Computed values

SevenNet-0+D3(BJ) (machine-learned potential) gives a neutral phosphorus antisite on the copper site (P_Cu) in K2CuP (potassium copper phosphide) (Cmcm, orthorhombic) (32-atom cell, from the pure elements) a formation energy of 0.17 eV.

r²SCAN+rVV10 predicts that Li3BrI2 (Imm2, orthorhombic) has a calculated band gap of 4.84 eV.